According to r²SCAN, Y4Ni4In (No. 12) has an absorptive part of the interband relative permittivity at 0.5 eV of 81, an absorptive part of the interband relative permittivity at 0.75 eV of 49, an absorptive part of the interband relative permittivity at 1 eV of 33, an absorptive part of the interband relative permittivity at 1.25 eV of 28, an absorptive part of the interband relative permittivity at 1.5 eV of 24 and an absorptive part of the interband relative permittivity at 2 eV of 19.